inverse perovskite PbSr3O; HSE06 (remark: doubtful: the gap is so narrow that the bands may be crossed or inverted); calculated E_g^dir: 0.121 eV